DFT results

## B₂O₃ in Pbcn
derived from r²SCAN and from AFQMC on cohesion (with the RPA's size correction) results
atomization energy per unit volume calculated with AFQMC: 0.885 eV/Å³

## BeCN2 in Pna21
derived from r²SCAN and from AFQMC on cohesion (with the RPA's size correction) results
atomization energy per unit volume calculated with AFQMC: 0.927 eV/Å³